Computed values

| Compound | Case | Functional | Remark | Forward barrier [eV] |
|---|---|---|---|---|
| threefold-coordinated Si atom bonded to two Si and one O, close to the Al2O3/Si(001) interface | 0.6 Å into the Si from interface 2, the lower (001) face of Si against Al2O3, total charge 0, reaction: Si-F + H2O → Si-OH + HF | HISS | one path at one site in one model; an end point may not be fully relaxed; not checked against measurements | 2.06 |